First-principles data

crystal & method & remark & activation barrier from the adsorbed reactant [eV] & energy of the transition state relative to the gas-phase reactant [eV] \\
\hline
the reaction CH2NH* → CHNH* + H* on Ru(10-15) & r²SCAN+rVV10//rev-vdW-DF2 & the same calculation in rev-vdW-DF2 missed its lab check & 0.32 & -2.28 \\